## H-covered Ge(001)-2×1, reaction SiH3(g) + H* → SiH4(g) (abstraction by a radical) at a surface Sn atom next to Ge, 2.56 nm² cell
HSE06-D3(BJ)//r²SCAN+rVV10 results
remark: not checked against measurements
reaction energy from separated reactants to separated products: -1.17 eV
pre-desorption reaction energy, from separated reactants to adsorbed products: -1.50 eV
energy of desorption of the gaseous product: 0.33 eV

## reaction Zr(CH3O)(MeCp)2(CH3)* + H* → Zr(CH3O)(MeCp)2* + CH4* on Si-terminated ZrSi2(021) (axes c < a < b)
rev-vdW-DF2 results
remark: this method puts whole depositions too far uphill
reaction energy E_rxn, non-interacting separate adsorbates: -0.37 eV

## (0001) surface of β-Si3N4 with 6.0 NH2 nm⁻² and 6.0 NH nm⁻², etch step (*N)2(*NH)Si(NH2) + HF(g) + NH3(g) → (*N)(*NH)SiF(NH2) + *NH + NH3(g) (HF breaking the Si-N back bond (to *N), with NH3 as the proton's relay), in-plane supercell area: 1.50 nm2
rev-vdW-DF2//r²SCAN+rVV10 results
remark: not checked against measurements
reaction energy from the separated reactants to the separated products: 0.76 eV
energy of the separated products relative to the separated reactants, at the most favourable site found: -0.27 eV
energy of the adsorbed product state with respect to the separated reactants: 0.47 eV

## amorphous Ta2O5 with 4.7 OH/nm², reaction O-Zr(NMe2)3* + H2O → O-Zr(NMe2)2(OH)* + HNMe2 (co-reactant's ligand exchange; following O-H* + Zr(NMe2)4 → O-Zr(NMe2)3* + HNMe2; the grafted Zr is bonded to two O and one OH of the surface), 1.27 nm² simulation cell
r²SCAN+rVV10 results
remark: not checked against measurements; one patch of a glass that a learned potential made; other bonds change too; the reference surface relaxed to a lower form; the starting fragment isn't quite the equation's
reaction energy from separated reactants to separated products: -0.92 eV
pre-desorption reaction energy, from separated reactants to adsorbed products: -1.80 eV
energy of desorption of the gaseous product: 0.88 eV

## reaction CNH2* → NH2* + C* on Al/Cu-terminated η2-CuAl(001) (axes b < c < a)
RPBE//rev-vdW-DF2 results
remark: not checked against measurements
reaction energy E_rxn, non-interacting separate adsorbates: -0.98 eV

## amorphous SiO2 with a surface OH density of 4.1 nm⁻², reaction O-H* + O-Nb(NtBu)(NEt2)2* → (O)2Nb(NtBu)(NEt2)* + HNEt2 (later ligand exchange; following O-H* + Nb(NtBu)(NEt2)3 → O-Nb(NtBu)(NEt2)2* + HNEt2; the grafted Nb is bonded to one O of the surface), computational cell spanning 1.45 nm^2
HSE06-D3(BJ)//r²SCAN+rVV10 results
remark: not checked against measurements; may be largely strain; one patch of a glass that a learned potential made
ΔE_rxn (to separated products): 0.23 eV
ΔE to the adsorbed products (before desorption): -0.28 eV
volatile by-product desorption energy: 0.51 eV

## the reaction CHCHCCHCHCHCCH* → CHCCHCHCHCCH* + CH* on Rh(100)
rev-vdW-DF2 results
remark: not checked against measurements
reaction energy E_rxn, non-interacting separate adsorbates: -0.56 eV

## CH3CH2OH(a) → CH3CHOH(a) + H(a) on Ir(111) precovered with 1.9 hexafluoroacetylacetonato ligands/nm², 1.61 nm² cell, hfac: hexafluoroacetylacetonate
r²SCAN+rVV10//rev-vdW-DF2 results
remark: not checked against measurements
reaction energy E_rxn, non-interacting separate adsorbates: -0.02 eV

## Si3H8* → SiH3SiHSiH3* + H* on NbSi2(10-12), Si-terminated, 7.8 CH3O nm⁻² precoverage, periodic surface cell of 1.53 square nanometres
RPBE//rev-vdW-DF2 results
remark: not checked against measurements; the surface itself rearranges; an adsorbed state may be short-lived; it may split as it lands; the layer rearranges into a higher form than its reference, and a lower one may exist
reaction energy E_rxn, non-interacting separate adsorbates: 2.20 eV

## loss of one H atom from adsorbed CH3N(C)CH2CH(CH3)O to the Ni(111) surface, leaving CH3N(C)CH2C(CH3)O* and H*
r²SCAN+rVV10//rev-vdW-DF2 results
remark: not checked against measurements
reaction energy E_rxn, non-interacting separate adsorbates: 0.46 eV

## Ta–F bond cleavage in TaF* on Si-terminated TaSi2(10-12) precovered to 3.9 Cl per nm², periodic surface cell of 1.53 square nanometres
rev-vdW-DF2 results
remark: this method puts whole depositions too far uphill; an adsorbed state may be short-lived
reaction energy E_rxn, non-interacting separate adsorbates: 1.20 eV

## reaction AlH(dmap)* → AlH* + dmap* on Al-terminated Ni2Al3(10-11), dmap: 1-dimethylamino-2-propoxide
optB88-vdW//rev-vdW-DF2 results
remark: this method puts whole depositions too far uphill
reaction energy E_rxn, non-interacting separate adsorbates: -0.19 eV